Calculated properties

cristobalite-type germanium dioxide in P4₁2₁2; r²SCAN; single-crystal elastic constant C11: 47.9 GPa; single-crystal elastic constant C12: 2.7 GPa; single-crystal elastic constant C13: 9.7 GPa; single-crystal elastic constant C33: 42.8 GPa; single-crystal elastic constant C44: 46.6 GPa; single-crystal elastic constant C66: 12.8 GPa
AlBiO₃ in Pmc2₁; r²SCAN; single-crystal elastic constant C44: 33.7 GPa; single-crystal elastic constant C55: 90.7 GPa; single-crystal elastic constant C66: 126 GPa
Y₂P₄O₁₃ in C222₁; r²SCAN; single-crystal elastic constant C44: 29.6 GPa; single-crystal elastic constant C55: 42.7 GPa; single-crystal elastic constant C66: 17.2 GPa
SrLaInO4 in Pca21; r²SCAN; single-crystal elastic constant C44: 47.8 GPa; single-crystal elastic constant C55: 59.4 GPa; single-crystal elastic constant C66: 57.2 GPa